According to rev-vdW-DF2, an adlayer of SiH on Ni-terminated δ-Ni2Si(100) (axes b < a < c) (1.05 nm² cell) (remark: not checked against measurements; lies above a mixture of thinner and denser layers in rev-vdW-DF2) has a mean formation energy per adsorbate (3.8 per nm², against SiH4(g) and H2(g)) of -0.96 eV and a mean formation energy per adsorbate (5.7 per nm², against SiH4(g) and H2(g)) of -0.95 eV. According to optB88-vdW//rev-vdW-DF2, a layer of C adatoms on C54-TiSi2(131) with Si/Ti termination (lattice constants a < b < c) (A = 1.11 nm²) (remark: not checked against measurements; the surface itself rearranges) has a mean formation energy per adsorbate (0.9 per nm², against CH4(g) and H2(g)) of 1.64 eV, a mean formation energy per adsorbate (5.4 per nm², against CH4(g) and H2(g)) of 1.75 eV, a mean formation energy per adsorbate (7.2 per nm², against CH4(g) and H2(g)) of 1.84 eV and a mean formation energy per adsorbate (12.7 per nm², against CH4(g) and H2(g)) of 2.01 eV. According to rev-vdW-DF2, an adlayer of NH on Ru(10-11) (0.93 nm² cell) (remark: at best metastable in rev-vdW-DF2; lies above a mixture of thinner and denser layers in rev-vdW-DF2) has a mean formation energy per adsorbate (14.0 per nm², against NH3(g) and H2(g)) of 0.05 eV. At the r²SCAN+rVV10//rev-vdW-DF2 level, the (111) facet of NiSi, Ni/Si-terminated, with adsorbed CH3O (A = 1.16 nm²) (remark: not checked against measurements; the surface itself rearranges; may be far too high, as forms that rebuild the surface were set aside) shows a mean formation energy per adsorbate (11.2 per nm², against CH4(g), H2O(g) and H2(g)) of 0.63 eV. At the optB88-vdW//rev-vdW-DF2 level, a layer of P adatoms on tetragonal MoSi2(110) with Mo/Si termination (A = 1.25 nm²) (remark: not checked against measurements) shows a mean formation energy per adsorbate (14.4 per nm², against PH3(g) and H2(g)) of -0.51 eV and a mean formation energy per adsorbate (15.2 per nm², against PH3(g) and H2(g)) of -0.45 eV. According to rev-vdW-DF2, an adlayer of CoCp on Si-terminated CoSi2(111) (A = 1.49 nm²) (remark: not checked against measurements) has a mean formation energy per adsorbate (4.7 per nm², against Co(s), CH4(g) and H2(g)) of 5.57 eV. According to RPBE//rev-vdW-DF2, atomic F adlayer on Al-terminated Al3Ta(110) (A = 1.4 nm²) (remark: not checked against measurements; the surface itself rearranges; may be far too high, as forms that rebuild the surface were set aside) has a mean formation energy per adsorbate (15.1 per nm², against F2(g)) of -3.98 eV, a mean formation energy per adsorbate (18.6 per nm², against F2(g)) of -3.85 eV and a mean formation energy per adsorbate (20.1 per nm², against F2(g)) of -3.81 eV. According to optB88-vdW//rev-vdW-DF2, an adlayer of tmm on Al-terminated RuAl(100) (1.07 nm² cell, tmm: trimethylenemethane) (remark: not checked against measurements; a forced packing, past saturation) has a mean formation energy per adsorbate (4.7 per nm², against CH4(g) and H2(g)) of 3.66 eV and a mean formation energy per adsorbate (5.6 per nm², against CH4(g) and H2(g)) of 4.36 eV. At the optB88-vdW//rev-vdW-DF2 level, layer of O adatoms on the (100) surface of HfN with mixed Hf-N termination (A = 1.03 nm²) (remark: not checked against measurements; the surface itself rearranges; the program warned about an electronic state) shows a mean formation energy per adsorbate (3.9 per nm², against O2(g)) of -3.98 eV. According to optB88-vdW//rev-vdW-DF2, layer of F adatoms on the (321) surface of Mo (A = 1.11 nm²) (remark: the surface itself rearranges; may be far too high, as forms that rebuild the surface were set aside) has a mean formation energy per adsorbate (21.6 per nm², against F2(g)) of -3.55 eV and a mean formation energy per adsorbate (23.4 per nm², against F2(g)) of -3.46 eV. At the optB88-vdW//rev-vdW-DF2 level, an adlayer of CH3C on Ru/Si-terminated CsCl-type RuSi(110) (0.97 nm² cell) (remark: not checked against measurements) shows a mean formation energy per adsorbate (1.0 per nm², against CH4(g) and H2(g)) of 1.91 eV, a mean formation energy per adsorbate (2.1 per nm², against CH4(g) and H2(g)) of 1.85 eV, a mean formation energy per adsorbate (3.1 per nm², against CH4(g) and H2(g)) of 1.91 eV, a mean formation energy per adsorbate (6.2 per nm², against CH4(g) and H2(g)) of 1.96 eV, a mean formation energy per adsorbate (7.2 per nm², against CH4(g) and H2(g)) of 2.00 eV and a mean formation energy per adsorbate (8.2 per nm², against CH4(g) and H2(g)) of 2.13 eV. At the optB88-vdW//rev-vdW-DF2 level, an atomic F overlayer on Si-terminated RhSi(011) in the MnP structure, with axes b < a < c (A = 1.58 nm²) (remark: not checked against measurements; the surface itself rearranges; may be far too high, as forms that rebuild the surface were set aside) shows a mean formation energy per adsorbate (12.6 per nm², against F2(g)) of -3.69 eV, a mean formation energy per adsorbate (17.7 per nm², against F2(g)) of -3.46 eV and a mean formation energy per adsorbate (18.9 per nm², against F2(g)) of -3.40 eV. At the optB88-vdW//rev-vdW-DF2 level, an adlayer of Cp on Co/Si-terminated CoSi(100) (1.17 nm² cell) (remark: not checked against measurements) shows a mean formation energy per adsorbate (0.9 per nm², against CH4(g) and H2(g)) of 4.78 eV, a mean formation energy per adsorbate (1.7 per nm², against CH4(g) and H2(g)) of 4.79 eV, a mean formation energy per adsorbate (2.6 per nm², against CH4(g) and H2(g)) of 4.90 eV, a mean formation energy per adsorbate (3.4 per nm², against CH4(g) and H2(g)) of 5.06 eV, a mean formation energy per adsorbate (4.3 per nm², against CH4(g) and H2(g)) of 5.37 eV and a mean formation energy per adsorbate (5.1 per nm², against CH4(g) and H2(g)) of 5.77 eV. At the r²SCAN+rVV10//rev-vdW-DF2 level, an adlayer of Cp on Si-terminated tetragonal WSi2(112) (A = 1.66 nm²) (remark: not checked against measurements) shows a mean formation energy per adsorbate (0.6 per nm², against CH4(g) and H2(g)) of 5.45 eV, a mean formation energy per adsorbate (1.2 per nm², against CH4(g) and H2(g)) of 5.46 eV, a mean formation energy per adsorbate (1.8 per nm², against CH4(g) and H2(g)) of 5.64 eV, a mean formation energy per adsorbate (2.4 per nm², against CH4(g) and H2(g)) of 5.68 eV, a mean formation energy per adsorbate (3.0 per nm², against CH4(g) and H2(g)) of 5.77 eV and a mean formation energy per adsorbate (3.6 per nm², against CH4(g) and H2(g)) of 5.78 eV. At the rev-vdW-DF2 level, a β-Mo2N(001) slab with a layer of F adatoms on its Mo/N-terminated surface (A = 1.08 nm²) (remark: not checked against measurements; the surface itself rearranges; may be far too high, as forms that rebuild the surface were set aside) shows a mean formation energy per adsorbate (22.2 per nm², against F2(g)) of -2.51 eV. According to optB88-vdW//rev-vdW-DF2, an adlayer of SiF on the Si termination of TaSi2(10-12) (A = 1.53 nm²) (remark: not checked against measurements) has a mean formation energy per adsorbate (0.7 per nm², against HF(g), SiH4(g) and H2(g)) of -1.67 eV, a mean formation energy per adsorbate (2.0 per nm², against HF(g), SiH4(g) and H2(g)) of -1.71 eV, a mean formation energy per adsorbate (3.9 per nm², against HF(g), SiH4(g) and H2(g)) of -1.68 eV, a mean formation energy per adsorbate (7.9 per nm², against HF(g), SiH4(g) and H2(g)) of -1.51 eV and a mean formation energy per adsorbate (9.8 per nm², against HF(g), SiH4(g) and H2(g)) of -1.34 eV. At the RPBE//rev-vdW-DF2 level, the (110) facet of CoAl, Al/Co-terminated, with adsorbed NH2 (A = 0.91 nm²) (remark: not checked against measurements; the surface itself rearranges; at best metastable in rev-vdW-DF2) shows a mean formation energy per adsorbate (14.3 per nm², against NH3(g) and H2(g)) of 0.58 eV and a mean formation energy per adsorbate (15.4 per nm², against NH3(g) and H2(g)) of 0.83 eV. At the r²SCAN+rVV10//rev-vdW-DF2 level, Si-terminated PtSi(011) bearing a CHC adlayer (axes b < a < c) (A = 1.58 nm²) (remark: not checked against measurements; the surface itself rearranges) shows a mean formation energy per adsorbate (7.6 per nm², against CH4(g) and H2(g)) of 4.16 eV, a mean formation energy per adsorbate (10.1 per nm², against CH4(g) and H2(g)) of 4.39 eV and a mean formation energy per adsorbate (10.8 per nm², against CH4(g) and H2(g)) of 4.43 eV. At the rev-vdW-DF2 level, Al-terminated γ-TiAl(110) bearing an Al(CH3) adlayer (A = 1.37 nm²) (remark: not checked against measurements) shows a mean formation energy per adsorbate (0.7 per nm², against Al(s), CH4(g) and H2(g)) of -0.28 eV, a mean formation energy per adsorbate (4.4 per nm², against Al(s), CH4(g) and H2(g)) of -0.24 eV, a mean formation energy per adsorbate (5.8 per nm², against Al(s), CH4(g) and H2(g)) of -0.10 eV, a mean formation energy per adsorbate (7.3 per nm², against Al(s), CH4(g) and H2(g)) of 0.00 eV, a mean formation energy per adsorbate (8.8 per nm², against Al(s), CH4(g) and H2(g)) of 0.11 eV and a mean formation energy per adsorbate (9.5 per nm², against Al(s), CH4(g) and H2(g)) of 0.22 eV. According to r²SCAN+rVV10//rev-vdW-DF2, atomic Cl adlayer on Al-terminated Al3Ti(110) (A = 1.4 nm²) (remark: not checked against measurements; lies above a mixture of thinner and denser layers in rev-vdW-DF2) has a mean formation energy per adsorbate (5.7 per nm², against Cl2(g)) of -2.37 eV. According to r²SCAN+rVV10//rev-vdW-DF2, an adlayer of dmap on Al/Ni-terminated NiAl(110) (0.94 nm² cell, dmap: 1-dimethylamino-2-propoxide) (remark: not checked against measurements; the surface itself rearranges; a forced packing, past saturation) has a mean formation energy per adsorbate (5.3 per nm², against CH4(g), H2O(g), NH3(g) and H2(g)) of 4.92 eV. At the RPBE//rev-vdW-DF2 level, layer of N adatoms on the (211) surface of Rh (A = 1.07 nm²) (remark: the surface itself rearranges) shows a mean formation energy per adsorbate (9.4 per nm², against N2(g)) of 0.33 eV, a mean formation energy per adsorbate (13.1 per nm², against N2(g)) of 0.72 eV and a mean formation energy per adsorbate (18.7 per nm², against N2(g)) of 1.19 eV. According to RPBE//rev-vdW-DF2, ethylcyclopentadienyl on the Ir(111) surface (A = 1.03 nm²) (remark: not checked against measurements; a forced packing, past saturation) has a mean formation energy per adsorbate (3.9 per nm², against CH4(g) and H2(g)) of 8.80 eV. According to rev-vdW-DF2, N(CH3)2-covered Al-terminated θ-CuAl2(001) (A = 1.46 nm²) (remark: not checked against measurements; the surface itself rearranges; may be far too high, as forms that rebuild the surface were set aside) has a mean formation energy per adsorbate (6.8 per nm², against CH4(g), NH3(g) and H2(g)) of 1.72 eV. At the r²SCAN+rVV10//rev-vdW-DF2 level, CH3O adsorbed on Ni(111) (A = 0.85 nm²) (remark: not checked against measurements) shows a mean formation energy per adsorbate (1.2 per nm², against CH4(g), H2O(g) and H2(g)) of 0.31 eV, a mean formation energy per adsorbate (2.4 per nm², against CH4(g), H2O(g) and H2(g)) of 0.31 eV, a mean formation energy per adsorbate (8.3 per nm², against CH4(g), H2O(g) and H2(g)) of 0.60 eV and a mean formation energy per adsorbate (9.4 per nm², against CH4(g), H2O(g) and H2(g)) of 0.74 eV. According to RPBE//rev-vdW-DF2, an adlayer of Cp on W(110) (1.14 nm² cell) (remark: not checked against measurements; lies above a mixture of thinner and denser layers in rev-vdW-DF2) has a mean formation energy per adsorbate (2.6 per nm², against CH4(g) and H2(g)) of 5.54 eV. According to RPBE//rev-vdW-DF2, an overlayer of atomic bromine on the Sc/Si-terminated (010) surface of ScSi (lattice parameters c < a < b) (A = 1.16 nm²) (remark: not checked against measurements; the surface itself rearranges; at best metastable in rev-vdW-DF2; the program warned about an electronic state) has a mean formation energy per adsorbate (10.3 per nm², against Br2(g)) of -1.39 eV.